First-principles data

HSE12+SOC run on CdTe in P42/mnm, No. 136 finished: calculated smallest direct gap = 1.605 eV; vs experiment: CdTe (zincblende, F-43m): band gap = 1.43 eV (298 K)